Calculated properties

[HSE06] ScHfNi4Si2 (Amm2, orthorhombic): formation energy = -0.75 eV/atom
[HSE06] Mg4SSe2Te (C2): formation energy = -1.33 eV/atom
[PBEsol] Hg2Cd5S4Se3 (R3m, rhombohedral): formation energy = -0.47 eV/atom
[RPA@r2SCAN] ZrTeHI (R3m): formation energy = -0.98 eV/atom
[BEEF-vdW] Ni5CuAl4 (P4/mmm): formation energy = -0.54 eV/atom
[PET-OMat-S (machine-learned potential)] Hf2ZrCr3N6 (P-62m, hexagonal): formation energy = -0.84 eV/atom
[mBEEF] TiFeNiZn (F-43m, cubic): formation energy = -0.28 eV/atom
[LDA] Mo5Ru3Ni2 (Cm, monoclinic) (remark: doubtful: it includes the strain energy of another functional's geometry): formation energy = 0.11 eV/atom